Computed values

According to r2SCAN+rVV10, monoclinic Os2OCl8 in C2/m has a per-atom electron population of the occupied Os(5d) states of 5.7, a centroid of the occupied Os 5d PDOS (E_VBM = 0) of -4.09 eV, a per-atom electron population of the occupied O(2p) states of 4.6, a centroid of the occupied O 2p PDOS (E_VBM = 0) of -5.85 eV, a per-atom electron population of the occupied Cl(3p) states of 5.2 and a centroid of the occupied Cl 3p PDOS (E_VBM = 0) of -2.67 eV. At the r2SCAN+rVV10 level, hexagonal LaAlBi2 in P6/mmm shows an average partial charge on lanthanum by Bader partitioning of 1.48 e, an average partial charge on aluminum by Bader partitioning of 0.29 e and an average partial charge on bismuth by Bader partitioning of -0.88 e. According to r²SCAN, triclinic BaCa2CuF8 in P-1 has a calculated minimum direct band gap of 2.56 eV. According to r²SCAN, Ca3Y3Pd4 in Amm2 has a g(EF) of 0.68 per eV per atom. According to r²SCAN, Y2RhCu3 in Fmmm has a volume-normalised absorption cross-section of a small spherical particle in water over 400–700 nm of 16 μm²/μm³ and a volume-normalised absorption cross-section of a small spherical particle in water over 700–1350 nm of 6.0 μm²/μm³. According to r²SCAN, monoclinic Rh4Sn3Bi in Pm has a hyperbolic bandwidth of 0.00 eV and an average imaginary part of the interband relative permittivity (800–2500 nm) of 25. At the r²SCAN level, orthorhombic Sc3NiCu2 in Cmmm shows an elastic modulus c11 of 160 GPa, an elastic modulus c12 of 69.7 GPa, an elastic modulus c13 of 75.0 GPa, an elastic modulus c22 of 166 GPa, an elastic modulus c23 of 74.5 GPa and an elastic modulus c33 of 155 GPa. According to r²SCAN, Ba3Cr2S6 in R-3c has a K/μ of 1.77, a longitudinal sound velocity of 4.77 km/s, a transverse sound velocity of 2.71 km/s, a mean acoustic wave velocity of 3.01 km/s, a θD of 312 K and a κ_min of 0.68 W m⁻¹ K⁻¹. At the r2SCAN+rVV10 level, monoclinic CsRbCdBr4 in P21/m shows an average partial charge on cesium by Bader partitioning of 0.86 e, an average partial charge on rubidium by Bader partitioning of 0.85 e, an average partial charge on cadmium by Bader partitioning of 0.97 e and an average partial charge on bromine by Bader partitioning of -0.67 e. At the r²SCAN level, monoclinic Ca2Ta2O7 in C2/m shows a mean Ca Bader volume of 12.2 Å3, a mean Ta Bader volume of 11.0 Å3 and a mean O Bader volume of 18.5 Å3. According to r²SCAN, tetragonal Y3Pt2Au in P4/mmm has a formation energy of -1.2 eV atom⁻¹. According to r2SCAN+rVV10, KGdThTe6 in Amm2 has a formation energy of -1.2 eV atom⁻¹. At the r²SCAN level, Ba6SrMg5 in Immm shows a resistivity × MFP, worst axis of 53.5 ×10⁻¹⁶ Ω m². At the r²SCAN level, tetragonal Hf2CoIr2CuGa2 in P-4m2 shows a magnetic moment per atom of 0.0 μ_B/atom. At the r2SCAN+rVV10 level, rhombohedral Rb2CdSnBr6 in R-3 shows a basal-plane hole effective mass of 0.74 m0 and a hole effective mass along the c axis of 0.77 m0. At the r²SCAN level, Pb3Zn3WO6(PO4)2 in P321 shows a G-modulus of 31.5 GPa, an elastic modulus of 84.1 GPa, a ν of 0.33, a ρ of 6.76 g cm⁻³, a bulk modulus under hydrostatic loading of 84.2 GPa and a universal elastic anisotropy (AU) of 0.03.